Relaxed structures from a DFT study of SiH2I2 adsorbed on Ru/Si-terminated CsCl-type RuSi(110) precovered with 12.3 F per nm²

They can include metastable forms and reference structures, such as a clean host or a free molecule. Learned potentials proposed many of the starting structures, and made any amorphous part.

A slab (F12H2I2Ru32Si33), relaxed in rev-vdW-DF2 with the first 32 atoms held:
81
Lattice="10.1525 0 0 -3.3842 9.5719 0 0 0 27.5" pbc="T T F"
Ru 0.846 1.196 6
Si 3.384 1.196 6
Ru 5.922 1.196 6
Si 8.46 1.196 6
Si 0 3.59 6
Ru 2.538 3.59 6
Si 5.076 3.59 6
Ru 7.614 3.59 6
Ru -0.846 5.982 6
Si 1.692 5.982 6
Ru 4.23 5.982 6
Si 6.768 5.982 6
Si -1.692 8.375 6
Ru 0.846 8.375 6
Si 3.384 8.375 6
Ru 5.922 8.375 6
Si 0 0 8.072
Ru 2.538 0 8.072
Si 5.076 0 8.072
Ru 7.614 0 8.072
Ru -0.846 2.393 8.072
Si 1.692 2.393 8.072
Ru 4.23 2.393 8.072
Si 6.768 2.393 8.072
Si -1.692 4.786 8.072
Ru 0.846 4.786 8.072
Si 3.384 4.786 8.072
Ru 5.922 4.786 8.072
Ru -2.538 7.179 8.072
Si 0 7.179 8.072
Ru 2.538 7.179 8.072
Si 5.076 7.179 8.072
Ru 0.843 1.229 10.033
Ru 2.555 3.561 9.994
Ru 7.627 3.589 10.029
Ru -0.861 5.961 10.02
Ru 4.221 5.964 10.03
Ru 5.949 8.388 10.033
Si 3.354 1.232 10.149
Ru 5.883 1.206 10.09
Si 0.004 3.593 10.076
Ru 0.839 8.393 10.06
Si 8.41 1.212 10.229
Si 5.069 3.571 10.194
Si 1.686 6.043 10.199
Si 3.471 8.308 10.2
Si -1.677 8.36 10.185
Si 6.702 5.999 10.287
Ru 0.925 4.784 12.027
Si 5.019 0.017 12.062
Ru 2.427 0.106 12.126
Ru 9.287 2.417 12.081
Ru 5.884 4.691 12.144
Ru -2.464 7.179 12.13
Ru 2.573 7.162 12.085
Ru 4.255 9.535 12.063
Si 1.612 2.432 12.256
Ru 3.99 2.475 12.263
Si -1.595 4.742 12.37
Si 6.738 9.383 12.6
Si 3.492 4.849 12.753
Si 5.847 6.625 13.502
F 4.485 7.623 13.596
F 0.76 2.394 13.753
H 4.721 2.54 13.757
H 2.466 0.029 13.904
Si 0.521 6.049 14.024
F -0.688 7.168 13.997
Si 7.95 2.333 14.057
F -1.719 4.881 14.054
F 7.339 0.807 14.209
F 6.583 3.204 14.221
F 1.785 7.109 14.231
F 6.578 9.491 14.236
Si 3.472 1.302 14.315
F 3.443 5.033 14.384
F 6.103 6.46 15.07
F 8.709 2.508 15.44
F 0.468 5.401 15.476
I 4.96 0.028 15.828
I 2.29 2.434 16.187

A slab (F12H2I2Ru32Si33), relaxed in rev-vdW-DF2 with the first 32 atoms held:
81
Lattice="10.1525 0 0 -3.3842 9.5719 0 0 0 27.5" pbc="T T F"
Ru 0.846 1.196 6
Si 3.384 1.196 6
Ru 5.922 1.196 6
Si 8.46 1.196 6
Si 0 3.59 6
Ru 2.538 3.59 6
Si 5.076 3.59 6
Ru 7.614 3.59 6
Ru -0.846 5.982 6
Si 1.692 5.982 6
Ru 4.23 5.982 6
Si 6.768 5.982 6
Si -1.692 8.375 6
Ru 0.846 8.375 6
Si 3.384 8.375 6
Ru 5.922 8.375 6
Si 0 0 8.072
Ru 2.538 0 8.072
Si 5.076 0 8.072
Ru 7.614 0 8.072
Ru -0.846 2.393 8.072
Si 1.692 2.393 8.072
Ru 4.23 2.393 8.072
Si 6.768 2.393 8.072
Si -1.692 4.786 8.072
Ru 0.846 4.786 8.072
Si 3.384 4.786 8.072
Ru 5.922 4.786 8.072
Ru -2.538 7.179 8.072
Si 0 7.179 8.072
Ru 2.538 7.179 8.072
Si 5.076 7.179 8.072
Ru 0.846 1.205 9.977
Ru 2.522 3.59 9.989
Ru 4.231 5.95 10.003
Ru 5.945 8.391 10.009
Ru 5.896 1.176 10.082
Ru 7.638 3.592 10.061
Ru -0.843 5.962 10.055
Si 3.446 8.335 10.054
Ru 0.843 8.407 10.119
Si 3.328 1.202 10.173
Si 5.079 3.533 10.183
Si 0.007 3.581 10.161
Si 1.687 6.018 10.242
Si 6.717 6.026 10.23
Si -1.649 8.408 10.211
Si 8.418 1.195 10.26
Ru -0.726 2.298 12.095
Si 1.643 2.497 12.144
Ru 4.037 2.472 12.12
Ru 0.967 4.736 12.092
Ru 5.866 4.774 12.076
Ru -2.557 7.239 12.091
Ru 2.651 7.192 12.103
Ru 4.218 9.468 12.106
Ru 2.246 0.24 12.237
Si -1.649 4.762 12.207
Si 1.663 9.567 12.205
Si 3.534 4.883 12.737
Si 6.656 9.368 12.787
Si 5.807 6.643 13.511
F 4.399 7.622 13.642
F 8.374 4.881 13.846
Si 7.399 1.435 13.914
F 6.329 2.668 13.883
H -1.019 9.324 13.888
F 1.612 9.537 13.895
H 4.071 2.332 13.973
Si 1.221 6.807 13.975
F -0.281 7.398 14.079
F 8.724 2.356 14.268
F 0.783 5.238 14.287
Si 3.02 1.214 14.443
F 3.483 4.93 14.381
F 6.469 9.396 14.424
F 6.067 6.452 15.073
F 7.157 0.715 15.314
F 1.955 7.199 15.333
I 1.274 2.61 15.473
I 3.88 0.399 16.634

A slab (F12H2I2Ru32Si33), relaxed in rev-vdW-DF2 with the first 32 atoms held:
81
Lattice="10.1525 0 0 -3.3842 9.5719 0 0 0 27.5" pbc="T T F"
Ru 0.846 1.196 6
Si 3.384 1.196 6
Ru 5.922 1.196 6
Si 8.46 1.196 6
Si 0 3.59 6
Ru 2.538 3.59 6
Si 5.076 3.59 6
Ru 7.614 3.59 6
Ru -0.846 5.982 6
Si 1.692 5.982 6
Ru 4.23 5.982 6
Si 6.768 5.982 6
Si -1.692 8.375 6
Ru 0.846 8.375 6
Si 3.384 8.375 6
Ru 5.922 8.375 6
Si 0 0 8.072
Ru 2.538 0 8.072
Si 5.076 0 8.072
Ru 7.614 0 8.072
Ru -0.846 2.393 8.072
Si 1.692 2.393 8.072
Ru 4.23 2.393 8.072
Si 6.768 2.393 8.072
Si -1.692 4.786 8.072
Ru 0.846 4.786 8.072
Si 3.384 4.786 8.072
Ru 5.922 4.786 8.072
Ru -2.538 7.179 8.072
Si 0 7.179 8.072
Ru 2.538 7.179 8.072
Si 5.076 7.179 8.072
Ru 0.841 1.217 9.989
Ru 2.527 3.583 9.988
Ru 4.21 5.964 10.012
Ru 5.933 8.397 10.004
Ru 5.902 1.183 10.077
Ru 7.638 3.595 10.07
Ru -0.849 5.942 10.07
Si -1.646 8.367 10.126
Ru 0.865 8.379 10.054
Si 3.422 8.352 10.051
Si 3.358 1.218 10.173
Si 5.081 3.542 10.174
Si 0.028 3.567 10.18
Si 6.693 6.026 10.234
Si 8.424 1.206 10.278
Si 1.672 6.016 10.281
Ru 2.404 0.022 12.027
Ru -0.69 2.288 12.121
Ru 4.086 2.521 12.107
Ru 1.01 4.666 12.112
Ru 5.819 4.799 12.085
Ru -2.572 7.276 12.057
Ru 2.603 7.287 12.113
Ru 4.188 9.483 12.128
Si 1.71 2.33 12.184
Si -1.687 4.778 12.179
Si 4.974 0.104 12.279
Si 3.473 4.979 12.705
Si 6.658 9.44 12.708
Si 5.807 6.686 13.499
F 4.408 7.671 13.665
F 6.365 2.722 13.781
F 8.332 4.854 13.818
F -0.443 7.668 13.781
F 4.783 0.137 13.939
Si 7.428 1.476 13.897
Si 1.06 6.982 13.894
H 3.932 2.539 14.196
F 8.771 2.351 14.321
F 0.607 5.433 14.25
F 3.376 5.094 14.352
F 6.69 9.47 14.354
F 6.123 6.545 15.059
F 7.078 0.798 15.3
F 1.6 7.442 15.321
Si 3.723 2.309 15.717
I 1.325 2.656 16.003
H 4.04 0.916 16.097
I 5.129 3.817 17.002

A slab (F12H2I2Ru32Si33), relaxed in rev-vdW-DF2 with the first 32 atoms held:
81
Lattice="10.1525 0 0 -3.3842 9.5719 0 0 0 27.5" pbc="T T F"
Ru 0.846 1.196 6
Si 3.384 1.196 6
Ru 5.922 1.196 6
Si 8.46 1.196 6
Si 0 3.59 6
Ru 2.538 3.59 6
Si 5.076 3.59 6
Ru 7.614 3.59 6
Ru -0.846 5.982 6
Si 1.692 5.982 6
Ru 4.23 5.982 6
Si 6.768 5.982 6
Si -1.692 8.375 6
Ru 0.846 8.375 6
Si 3.384 8.375 6
Ru 5.922 8.375 6
Si 0 0 8.072
Ru 2.538 0 8.072
Si 5.076 0 8.072
Ru 7.614 0 8.072
Ru -0.846 2.393 8.072
Si 1.692 2.393 8.072
Ru 4.23 2.393 8.072
Si 6.768 2.393 8.072
Si -1.692 4.786 8.072
Ru 0.846 4.786 8.072
Si 3.384 4.786 8.072
Ru 5.922 4.786 8.072
Ru -2.538 7.179 8.072
Si 0 7.179 8.072
Ru 2.538 7.179 8.072
Si 5.076 7.179 8.072
Ru 0.892 1.188 9.973
Ru -0.831 6.022 10.012
Ru 4.221 5.973 10.03
Ru 5.919 8.384 9.975
Ru 5.912 1.23 10.051
Si -0.011 3.55 10.091
Ru 2.521 3.574 10.096
Ru 7.657 3.608 10.057
Si 6.762 6.042 10.124
Ru 0.87 8.436 10.086
Si 8.438 1.146 10.206
Si 3.394 1.235 10.158
Si 3.418 8.316 10.223
Si 5.087 3.623 10.267
Si 1.667 5.978 10.262
Si -1.677 8.396 10.269
Ru -0.712 2.153 12.09
Ru 0.643 4.784 12.074
Ru 5.959 4.866 12.107
Ru 2.475 7.109 12.133
Ru 7.445 7.263 12.055
Ru 4.37 9.442 12.125
Si 1.872 9.522 12.114
Ru 2.48 0.22 12.18
Ru 4.295 2.332 12.283
Si 1.773 2.545 12.286
Si 8.488 4.336 12.327
H 5.877 3.116 12.597
Si 4.981 7.103 12.614
Si -3.226 9.507 12.825
Si 4.275 4.286 13.672
F 1.517 3.383 13.755
F 7.707 4.76 13.767
F 3.024 5.349 13.818
H -0.59 9.335 13.836
Si 0.001 6.09 13.931
F -1.328 7.036 14.035
Si 8.366 1.908 14.217
F 1.177 7.208 14.159
Si 3.649 1.157 14.307
F 4.984 7.15 14.258
F 7.883 0.311 14.358
F -3.176 9.285 14.439
F 6.934 2.549 14.568
F 4.752 4.203 15.192
F -0.005 5.297 15.311
F 9.2 2.182 15.548
I 5.274 0.004 15.795
I 2.233 1.913 16.212

A slab (F12H2I2Ru32Si33), relaxed in rev-vdW-DF2 with the first 32 atoms held:
81
Lattice="10.1525 0 0 -3.3842 9.5719 0 0 0 27.5" pbc="T T F"
Ru 0.846 1.196 6
Si 3.384 1.196 6
Ru 5.922 1.196 6
Si 8.46 1.196 6
Si 0 3.59 6
Ru 2.538 3.59 6
Si 5.076 3.59 6
Ru 7.614 3.59 6
Ru -0.846 5.982 6
Si 1.692 5.982 6
Ru 4.23 5.982 6
Si 6.768 5.982 6
Si -1.692 8.375 6
Ru 0.846 8.375 6
Si 3.384 8.375 6
Ru 5.922 8.375 6
Si 0 0 8.072
Ru 2.538 0 8.072
Si 5.076 0 8.072
Ru 7.614 0 8.072
Ru -0.846 2.393 8.072
Si 1.692 2.393 8.072
Ru 4.23 2.393 8.072
Si 6.768 2.393 8.072
Si -1.692 4.786 8.072
Ru 0.846 4.786 8.072
Si 3.384 4.786 8.072
Ru 5.922 4.786 8.072
Ru -2.538 7.179 8.072
Si 0 7.179 8.072
Ru 2.538 7.179 8.072
Si 5.076 7.179 8.072
Ru 2.517 3.561 10.044
Ru -0.857 5.963 9.985
Ru 4.221 5.981 10.001
Ru 0.845 8.412 10.016
Ru 6.013 8.372 9.983
Si 8.47 1.09 10.136
Ru 7.523 3.539 10.101
Ru 0.96 1.129 10.21
Si 3.406 1.173 10.178
Ru 5.891 1.197 10.185
Si -0.112 3.609 10.168
Si 6.75 5.934 10.232
Si 1.691 5.962 10.182
Si -1.654 8.337 10.156
Si 3.4 8.324 10.152
Si 4.96 3.647 10.269
Ru 9.266 2.283 11.965
Ru 0.721 4.84 11.981
Ru 2.426 7.215 12.034
Ru 4.416 9.322 12
Si 1.689 2.484 12.128
Ru -2.487 7.078 12.134
Si 6.54 2.663 12.152
Ru 5.613 4.939 12.229
Ru 4.158 2.284 12.277
Si 1.823 9.559 12.281
Ru -0.69 9.406 12.363
Si -3.28 9.355 12.488
Si -0.031 7.137 12.732
Si 5.287 7.273 12.862
F 0.723 2.348 13.534
F 7.517 2.458 13.489
F 6.217 0.154 13.665
F 2.157 4.373 13.794
Si 3.723 4.953 13.775
H -1.1 9.101 13.935
H 4.291 2.289 14.02
F -1.032 4.614 14.019
F 10.027 0.098 14.085
Si 7.944 5.76 14.117
F 3.063 6.486 14.079
F 0.307 6.912 14.323
F 6.659 4.761 14.377
Si 3.314 0.963 14.466
F 5.339 7.365 14.491
F 4.178 4.545 15.25
F -2.051 6.432 15.551
I 1.839 1.991 16.182
I 1.369 9.416 16.156

A slab (F12H2I2Ru32Si33), relaxed in rev-vdW-DF2 with the first 32 atoms held:
81
Lattice="10.1525 0 0 -3.3842 9.5719 0 0 0 27.5" pbc="T T F"
Ru 0.846 1.196 6
Si 3.384 1.196 6
Ru 5.922 1.196 6
Si 8.46 1.196 6
Si 0 3.59 6
Ru 2.538 3.59 6
Si 5.076 3.59 6
Ru 7.614 3.59 6
Ru -0.846 5.982 6
Si 1.692 5.982 6
Ru 4.23 5.982 6
Si 6.768 5.982 6
Si -1.692 8.375 6
Ru 0.846 8.375 6
Si 3.384 8.375 6
Ru 5.922 8.375 6
Si 0 0 8.072
Ru 2.538 0 8.072
Si 5.076 0 8.072
Ru 7.614 0 8.072
Ru -0.846 2.393 8.072
Si 1.692 2.393 8.072
Ru 4.23 2.393 8.072
Si 6.768 2.393 8.072
Si -1.692 4.786 8.072
Ru 0.846 4.786 8.072
Si 3.384 4.786 8.072
Ru 5.922 4.786 8.072
Ru -2.538 7.179 8.072
Si 0 7.179 8.072
Ru 2.538 7.179 8.072
Si 5.076 7.179 8.072
Ru 2.534 3.586 9.929
Ru 5.923 8.379 9.917
Ru 0.848 1.177 9.986
Ru 4.212 5.98 9.956
Ru 7.571 3.592 10.136
Ru -0.895 5.965 10.124
Ru 0.893 8.39 10.072
Si 3.34 1.185 10.202
Si 8.438 1.182 10.186
Si 0.082 3.516 10.152
Si 5.036 3.623 10.194
Si 1.678 5.972 10.214
Si 6.732 6.003 10.154
Si -1.661 8.393 10.219
Si 3.425 8.357 10.172
Ru 5.901 1.188 10.742
Ru 7.169 7.465 12.046
Ru 2.424 0.09 12.137
Ru -0.754 2.27 12.067
Ru 3.78 2.705 12.071
Ru 1.111 4.579 12.096
Si -1.343 4.662 12.111
Ru 5.764 4.949 12.111
Ru 4.664 9.26 12.077
Ru 2.698 7.026 12.155
Si 6.201 2.642 12.701
Si 2.25 9.265 12.769
Si 1.503 2.285 12.924
Si 0.118 0.109 12.988
Si 3.475 4.887 13.048
Si 4.967 7.1 13.103
F 8.157 5.13 13.545
F 4.204 0.062 13.572
F 7.629 2.513 13.567
F -0.344 7.379 13.691
Si 1.167 6.827 13.98
F 6.599 0.121 14.057
F 5.274 2.393 14.057
F 0.761 5.266 14.356
F 1.665 2.322 14.539
F 0.069 0.037 14.605
F 3.485 4.735 14.656
F 5.094 7.097 14.707
F 1.548 7.426 15.408
I -2.227 6.739 16.746
H 1.206 0.396 17.119
I 4.817 9.271 17.506
Si -2.93 8.866 17.768
H -2.639 8.765 19.22

A slab (F12H2I2Ru32Si33), relaxed in rev-vdW-DF2 with the first 32 atoms held:
81
Lattice="10.1525 0 0 -3.3842 9.5719 0 0 0 27.5" pbc="T T F"
Ru 0.846 1.196 6
Si 3.384 1.196 6
Ru 5.922 1.196 6
Si 8.46 1.196 6
Si 0 3.59 6
Ru 2.538 3.59 6
Si 5.076 3.59 6
Ru 7.614 3.59 6
Ru -0.846 5.982 6
Si 1.692 5.982 6
Ru 4.23 5.982 6
Si 6.768 5.982 6
Si -1.692 8.375 6
Ru 0.846 8.375 6
Si 3.384 8.375 6
Ru 5.922 8.375 6
Si 0 0 8.072
Ru 2.538 0 8.072
Si 5.076 0 8.072
Ru 7.614 0 8.072
Ru -0.846 2.393 8.072
Si 1.692 2.393 8.072
Ru 4.23 2.393 8.072
Si 6.768 2.393 8.072
Si -1.692 4.786 8.072
Ru 0.846 4.786 8.072
Si 3.384 4.786 8.072
Ru 5.922 4.786 8.072
Ru -2.538 7.179 8.072
Si 0 7.179 8.072
Ru 2.538 7.179 8.072
Si 5.076 7.179 8.072
Ru 0.861 1.204 9.963
Ru 5.913 1.194 10.008
Ru -0.848 5.995 10.023
Ru 4.237 5.978 10.018
Ru 5.925 8.362 9.98
Si 8.471 1.132 10.145
Ru 2.524 3.574 10.061
Ru 7.577 3.57 10.114
Si -1.725 8.396 10.137
Ru 0.844 8.37 10.061
Si 3.395 1.189 10.167
Si -0.064 3.598 10.201
Si 1.725 5.927 10.18
Si 6.771 5.95 10.2
Si 3.377 8.357 10.187
Si 5.02 3.628 10.289
Ru -0.687 2.162 12.008
Ru 0.763 4.799 12.03
Ru 2.452 0.019 12.059
Ru 4.339 2.257 12.126
Ru 2.5 7.138 12.058
Ru 7.512 7.193 12.11
Ru 4.237 9.539 12.066
Ru 5.76 4.872 12.227
Si 6.872 2.463 12.305
Si -0.19 7.221 12.335
Si 1.758 2.421 12.428
Si 1.714 9.511 12.472
Si 4.986 7.179 12.728
Si 6.753 9.398 12.746
F -0.851 4.82 13.84
F 2.606 4.981 13.786
F 7.337 2.353 13.889
F 0.349 7.264 13.915
Si 4.172 4.457 13.953
Si 8.049 5.915 14.038
F 1.584 2.52 14.059
F 1.788 9.522 14.109
F 4.089 2.846 14.349
F 4.779 7.451 14.332
F 10.028 0.074 14.351
F 6.891 4.812 14.403
F 4.48 5.023 15.41
F -1.826 6.571 15.461
H -0.308 9.058 16.26
I 2.311 7.268 16.989
Si 0.433 8.76 17.514
H 4.364 0.41 18.157
I -1.122 7.693 19.087

A slab (F12Ru32Si32), relaxed in rev-vdW-DF2 with the first 32 atoms held:
76
Lattice="10.1525 0 0 -3.3842 9.5719 0 0 0 27.5" pbc="T T F"
Ru 0.846 1.196 6
Si 3.384 1.196 6
Ru 5.922 1.196 6
Si 8.46 1.196 6
Si 0 3.59 6
Ru 2.538 3.59 6
Si 5.076 3.59 6
Ru 7.614 3.59 6
Ru -0.846 5.982 6
Si 1.692 5.982 6
Ru 4.23 5.982 6
Si 6.768 5.982 6
Si -1.692 8.375 6
Ru 0.846 8.375 6
Si 3.384 8.375 6
Ru 5.922 8.375 6
Si 0 0 8.072
Ru 2.538 0 8.072
Si 5.076 0 8.072
Ru 7.614 0 8.072
Ru -0.846 2.393 8.072
Si 1.692 2.393 8.072
Ru 4.23 2.393 8.072
Si 6.768 2.393 8.072
Si -1.692 4.786 8.072
Ru 0.846 4.786 8.072
Si 3.384 4.786 8.072
Ru 5.922 4.786 8.072
Ru -2.538 7.179 8.072
Si 0 7.179 8.072
Ru 2.538 7.179 8.072
Si 5.076 7.179 8.072
Ru 0.843 1.216 9.988
Ru 2.519 3.587 9.986
Ru 4.21 5.969 10.008
Ru 5.929 8.4 10.007
Ru 5.922 1.176 10.063
Si 5.094 3.552 10.139
Ru 7.643 3.601 10.072
Ru -0.847 5.949 10.075
Si -1.651 8.371 10.136
Ru 0.866 8.38 10.06
Si 3.417 8.354 10.062
Si 3.365 1.21 10.163
Si 0.031 3.569 10.182
Si 6.695 6.034 10.236
Si 8.423 1.202 10.29
Si 1.675 6.016 10.291
Ru 2.401 0.033 12.031
Ru 4.142 2.514 12.033
Ru -0.684 2.286 12.122
Ru 1.008 4.665 12.123
Ru 5.81 4.799 12.072
Ru 2.601 7.272 12.143
Ru 7.566 7.284 12.07
Ru 4.166 9.484 12.145
Si 1.743 2.347 12.151
Si 8.458 4.789 12.172
Si 4.968 0.081 12.317
Si 3.466 4.944 12.732
Si 6.65 9.45 12.732
Si 5.798 6.671 13.513
F 4.403 7.658 13.688
F 6.228 2.681 13.786
F 8.344 4.877 13.808
F -0.448 7.602 13.783
F 4.677 0.297 13.947
Si 7.35 1.478 13.916
Si 1.058 6.939 13.914
F 8.682 2.385 14.292
F 0.649 5.383 14.295
F 3.414 4.862 14.371
F 6.717 9.526 14.37
F 6.091 6.47 15.067
F 7.048 0.79 15.316
F 1.61 7.461 15.309
